{"compound": "Ga7P2Sb5", "space_group": "#8", "system": "Sb_P⁰ (site 1 of 2), 42 atoms/cell", "method": "PBEsol+D3(BJ)", "computed gap between the highest occupied and lowest unoccupied levels [eV]": 0.000}
{"compound": "Ti4ZnAl11", "space_group": "#99", "method": "MS1", "mean density of states in a window of roughly ±0.4 eV centred on E_F [states/eV per atom]": 0.345}
{"compound": "Ti2TaNbCo4Al4", "space_group": "#8", "method": "DFT-r2SCAN", "mean density of states in a window of roughly ±0.4 eV centred on E_F [states/eV per atom]": 0.617, "excess enthalpy over a mechanical mixture of Amm2 TiTaCo2Al2 and Amm2 TiNbCo2Al2 [meV atom⁻¹]": -0.224}
{"compound": "YIrBi", "space_group": "#157", "system": "Hf_Y, on 1 of 9 sublattice sites", "method": "DFT-HSE06", "mean density of states in a window of roughly ±0.4 eV centred on E_F [states/eV per atom]": 0.317}